DFT results

HISS gives interstitial H near the interface of HfO2 on In-terminated InP(001) (0.1 Å into the amorphous HfO2 from interface 2, the lower cation-terminated (001) face of InP against HfO2, bonded to 1 O at charge +1, bonded to 1 O at charge -1) (remark: one site in one model; one charge is only metastable; the H stays a proton, with its electrons on the stack's own atoms; the same calculation in HSE06 missed its lab check) a transition level above valence band of InP (+1/0) of 2.14 eV.

TASK gives substitutional P on an In site near the Al2O3/InP(001) interface with In-terminated InP (0.9 Å into the InP from interface 1, the upper cation-terminated (001) face of InP against Al2O3, at a site bonded to 3 O + 2 P) (remark: one site in one model; a charge may be bound only by the small cell; the same calculation in HSE06 missed its lab check) a transition level above valence band of InP (-1/-2) of 1.37 eV.